Calculated properties

2D Sn₂SeTe (SnS prototype), top Sn+Se, bottom Sn+Te, polar input structure, geometry optimized by r2SCAN+rVV10 (remark: not checked against measurements) -> a_armchair 4.627 Å, lattice constant along the zigzag direction 4.335 Å, distance between the top and bottom atomic planes 2.87 Å, polar metal displacement (armchair direction) 0.346 Å, in-plane component of the 2D polarization 291 pC/m, electrostatic potential offset of the upper vacuum from the lower vacuum 0.015 V
SnS-type PbSnSeTe monolayer with an upper Sn–Te sublayer and a lower Pb–Se sublayer, polar input structure, geometry optimized by PBEsol (remark: not checked against measurements; it has no polar well) -> a_armchair 4.402 Å, lattice constant along the zigzag direction 4.401 Å, distance between the top and bottom atomic planes 3.01 Å, polar metal displacement (armchair direction) -0.002 Å, electrostatic potential offset of the upper vacuum from the lower vacuum -0.403 V